First-principles data

Within PBE0, CrF2 in P21/c (under -1.2% of biaxial strain in the (100) plane) is found to have a calculated widest gap near the Fermi level of 4.429 eV, a calculated gap between filled and empty levels of 4.429 eV and a largest spin moment on one atom of 3.098 μB. Experimentally, unstrained CrF2 (distorted rutile, P21/c) has an ordered moment of 4 μB (for Cr).